Calculated properties

RPBE on r2SCAN geometries run on cubic AuAl2 (Fm-3m), V impurity, rich limits set by the pure elements or spontaneous vacancies, ignoring other compounds (remark: the same calculation in r2SCAN missed its lab check) finished: equilibrium activation energy Q for diffusion via Al vacancies in the Au-rich limit, measured from its lowest-energy site = 1.59 eV, activation energy for Al-vacancy-mediated diffusion at equilibrium under Al-rich conditions, referenced to the most stable site = 2.22 eV
PBEsol on r2SCAN geometries run on tetragonal NbAl3 (I4/mmm), Sc impurity, rich limits set by the pure elements or spontaneous vacancies, ignoring other compounds (remark: the same calculation in r2SCAN missed its lab check) finished: equilibrium activation energy Q for diffusion via Al vacancies in the Nb-rich limit, measured from its lowest-energy site = 2.91 eV, activation energy for Al-vacancy-mediated diffusion at equilibrium under Al-rich conditions, referenced to the most stable site = 5.28 eV